DFT results

GGA-PBEsol run on vacancy-compensated La-doped Pca2₁ Hf0.25Zr0.75O2, La on 12.5% of cation sites and vacancies on 3.12% of O sites, stress-free, one quasi-random Zr21Hf7La4O62 cell, lowest unconstrained path found for polarization reversal in 32 formula units (remark: not checked against measurements; the polar phase is strongly distorted) finished: switching barrier = 60.5 meV per formula unit
r²SCAN run on vacancy-compensated Er-doped Pca2₁ HfO2, Er on 6.25% of cation sites and vacancies on 1.56% of O sites, (111) film at -2% biaxial strain, one quasi-random Hf30Er2O63 cell, lowest unconstrained path found for polarization reversal in 32 formula units (remark: not checked against measurements) finished: switching barrier = 36.3 meV per formula unit
GGA-PBEsol run on polar orthorhombic (Pca21) ZrO2 with Al on 6.25% of the cation sites and compensating vacancies on 1.56% of the O sites, with the dopants filling adjacent cation planes in turn, normal to the polar phase's b axis, stress-free, Zr30Al2O63 cell, lowest unconstrained path found for polarization reversal in 32 formula units (remark: not checked against measurements) finished: switching barrier = 7.5 meV per formula unit
LDA run on polar orthorhombic (Pca21) ZrO2 with Sn on 6.25% of the cation sites, (111) film at -2% biaxial strain, one quasi-random Zr30Sn2O64 cell, uniform polarization reversal with the polar and spacer layers swapping roles (remark: not checked against measurements) finished: switching barrier = 31.1 meV per formula unit, energy of the reversed state relative to the start, with the dopants left in place = 0.0 meV per formula unit, spontaneous polarization (half the charge switched along c) = 59.9 μC/cm²
r²SCAN run on polar Pca2₁ Hf0.5Zr0.5O2 with anion-site N at 3.12% and charge-compensating O vacancies at 1.56% of the O sites, (111) film at 0% biaxial strain, one quasi-random Hf16Zr16O61N2 cell, lowest unconstrained path found for polarization reversal in 32 formula units (remark: not checked against measurements) finished: switching barrier = 45.6 meV per formula unit
r2SCAN+rVV10 run on Y/V co-substituted Pca2₁ Hf0.5Zr0.5O2 (Y on 9.38% of cation sites, V on 9.38% of cation sites), stress-free, one quasi-random Hf13Zr13Y3V3O64 cell, uniform polarization reversal with oxygen crossing the cation planes, through Pbcm (remark: not checked against measurements; the polar phase is strongly distorted) finished: switching barrier = 107.7 meV per formula unit, energy of the reversed state relative to the start, with the dopants left in place = 13.0 meV per formula unit, spontaneous polarization (half the charge switched along c) = 82.0 μC/cm²